With r2SCAN meta-GGA, we obtain for Rh$_3$Fe$_5$ (space group Im$\bar{3}$m) a smallest iron–iron separation d$_{min}$ of 2.57 Å and a NN Fe–Rh separation of 2.57 Å.
Calculations on AlZrB$_4$ (space group P6/mmm) with r2SCAN meta-GGA yield a smallest boron–boron separation d$_{min}$ of 1.76 Å, a NN Al–B separation of 2.39 Å and a NN Zr–B separation of 2.57 Å.
Calculations on Cs3Ag2Cl2F5 (space group I4/mmm) with r2SCAN meta-GGA yield a NN Ag–F separation of 2.13 Å, a NN Ag–Cl separation of 2.46 Å and a NN Cs–F separation of 3.06 Å.
With r2SCAN+U, we obtain for OsNiLi$_4$O$_6$ (space group C2) a NN Os–O separation of 1.90 Å, a NN Ni–O separation of 2.04 Å and a NN Li–O separation of 2.05 Å.
With r2SCAN meta-GGA, we obtain for CuMnS2 (space group R3m) a NN Cu–S separation of 2.26 Å and a NN Mn–S separation of 2.32 Å.
Calculations on Cu$_2$Ca$_3$SrO$_6$ (space group Cm) with r2SCAN meta-GGA yield a NN Cu–O separation of 1.91 Å, a NN Ca–O separation of 2.34 Å and a NN Sr–O separation of 2.40 Å.
Calculations on CdC6O4Cl2·3H2O (space group C2/c) with r2SCAN+rVV10 yield a NN H–O separation of 0.97 Å, a NN C–O separation of 1.25 Å, a smallest carbon–carbon separation d$_{min}$ of 1.39 Å, a NN C–Cl separation of 1.73 Å and a NN Cd–O separation of 2.25 Å.
Calculations on BiGaNi$_2$Ti$_2$ (space group I$\bar{4}$2d) with r2SCAN meta-GGA yield a NN Ti–Ni separation of 2.42 Å, a NN Ni–Ga separation of 2.48 Å and a NN Ni–Bi separation of 2.59 Å.